Computed values

## amorphous InGaZnO4, O atom (bonded to 1 In, 1 Ga and 1 Zn; 2.75 Å from the defect) at an O vacancy holding one H (charge -1; as H on metal; the missing O was bonded to 1 Ga and 2 Zn; nearest metals Zn at 1.9 Å, Ga at 2.0 Å, Zn at 2.1 Å, Ga at 2.6 Å and Zn at 2.9 Å)
HSE06 on r2SCAN geometries results
remark: such values missed their lab check; a learned potential made the glass; metals trap two of the electrons, and in HSE06 such forms are almost never as stable as charge +1; includes a lasting rearrangement of the glass
C_Q(¹⁷O): 3.51 MHz